At the PET-OMAD-S (machine-learned potential) level, In<sub>5</sub>NP<sub>4</sub> (space group I-4) shows an energy of formation of -0.1 eV per atom.
According to SCAN, Al<sub>3</sub>MnTiHf<sub>2</sub> (space group P6mm) (remark: doubtful: it includes the strain energy of another functional's geometry) has an energy of formation of -0.3 eV per atom.
At the r2SCAN meta-GGA level, Cs<sub>2</sub>Sr<sub>2</sub>PBi (space group P4mm) shows an energy of formation of -0.9 eV per atom.
At the PET-OMAD-S (machine-learned potential) level, Zn<sub>2</sub>PtZr (space group F-43m) shows an energy of formation of -0.6 eV per atom.